V2Ru3Si (Cmmm)
functional: r2SCAN meta-GGA
bulk elastic modulus: 262 GPa

tetragonal Tl2MnGeTe4 (#121)
functional: r2SCAN+rVV10
bulk elastic modulus: 28 GPa

ScIn3S6 (R3)
functional: r2SCAN meta-GGA
bulk elastic modulus: 84 GPa

orthorhombic K3InAs2 (#72)
functional: r2SCAN+rVV10
bulk elastic modulus: 19 GPa

trigonal TbAl2Si2 (#164)
functional: r2SCAN meta-GGA
bulk elastic modulus: 84 GPa

hexagonal CaGaSn (#194)
functional: r2SCAN meta-GGA
bulk elastic modulus: 47 GPa

tau1-Fe3Al3Si2
functional: r2SCAN meta-GGA
bulk elastic modulus: 149 GPa

Ti3Cu4 (I4/mmm)
functional: DFT (PBEsol)
bulk elastic modulus: 152 GPa

tetragonal Ca3BN3 (#123)
functional: r2SCAN meta-GGA
bulk elastic modulus: 88 GPa

monoclinic Gd4Si3S12 (#14)
functional: r2SCAN meta-GGA
bulk elastic modulus: 36 GPa

NiIrP (F-43m)
functional: r2SCAN meta-GGA
bulk elastic modulus: 251 GPa

Sc2CuSi (P21/m)
functional: r2SCAN+rVV10
bulk elastic modulus: 99 GPa

cubic Pr12Ni6Cd (#204)
functional: r2SCAN+rVV10
bulk elastic modulus: 48 GPa

orthorhombic Ba3SiS5 (#62)
functional: r2SCAN meta-GGA
bulk elastic modulus: 43 GPa

orthorhombic Pr3GaO6 (#36)
functional: r2SCAN meta-GGA
bulk elastic modulus: 133 GPa

orthorhombic Pb3ZrTi2O9 (#25)
functional: r2SCAN meta-GGA
bulk elastic modulus: 91 GPa

tetragonal Ti2CoNi (#123)
functional: r2SCAN meta-GGA
bulk elastic modulus: 167 GPa

monoclinic Mg3Nb2O8 (#12)
functional: r2SCAN meta-GGA
bulk elastic modulus: 118 GPa

hexagonal ScNi2Ge (#194)
functional: r2SCAN meta-GGA
bulk elastic modulus: 144 GPa

tetragonal Zr2CdAl (#123)
functional: r2SCAN meta-GGA
bulk elastic modulus: 101 GPa

monoclinic Cu3AsSe3S (#8)
functional: r2SCAN meta-GGA
bulk elastic modulus: 71 GPa

scheelite-type strontium molybdate(VI)
functional: r2SCAN meta-GGA
bulk elastic modulus: 73 GPa
experiment: bulk modulus 73 GPa

tetragonal MgGa2SnN4 (#82)
functional: r2SCAN meta-GGA
bulk elastic modulus: 164 GPa

cubic Sc3TiO6 (#206)
functional: r2SCAN+rVV10
bulk elastic modulus: 191 GPa

monoclinic Bi16ZnNi7O48 (#12)
functional: r2SCAN+U
bulk elastic modulus: 152 GPa

monoclinic Sc6SeS3 (#11)
functional: r2SCAN meta-GGA
bulk elastic modulus: 87 GPa

monoclinic In2Se2S (#9)
functional: r2SCAN meta-GGA
bulk elastic modulus: 23 GPa

monoclinic CoSb2 (P21/c)
functional: r2SCAN meta-GGA
bulk elastic modulus: 107 GPa

trigonal Ni7MnO16 (#164)
functional: r2SCAN+U+rVV10
bulk elastic modulus: 83 GPa

monoclinic CuSn2As3 (#9)
functional: DFT (PBEsol)
bulk elastic modulus: 63 GPa

trigonal Fe3B7O13I boracite
functional: r2SCAN meta-GGA
bulk elastic modulus: 150 GPa

monoclinic Bi2P4O13 (#15)
functional: r2SCAN meta-GGA
bulk elastic modulus: 51 GPa